{"compound": "cubic BaTiO3", "space_group": "#221", "method": "r2SCAN", "lattice constant a [Å]": 3.998, "density [g/cm³]": 6.061, "mean distance to the nearest neighbour [Å]": 2.164, "mean distance from Ba to its 12 nearest neighbours [Å]": 2.827, "experiment": "a = 4 Å (cubic perovskite, high-temperature paraelectric phase), density 6.017 g/cm³ (cubic, above 393 K)"}
{"compound": "Zn2PI", "space_group": "R3m", "method": "PBEsol", "volume [Å³/atom]": 25.1}
{"compound": "SiC", "space_group": "P-6m2", "method": "rev-vdW-DF2", "mean electron effective mass [m_e]": 0.38, "experiment": "SiC (alpha, wurtzite, P63mc): electron mass 0.6 m_e (300 K)"}
{"compound": "BiSbSe3", "system": "sheet, two layers, turned 180°, Se over Sb", "method": "r2SCAN+rVV10", "remark": "doubtful", "ionization energy [eV]": 5.49}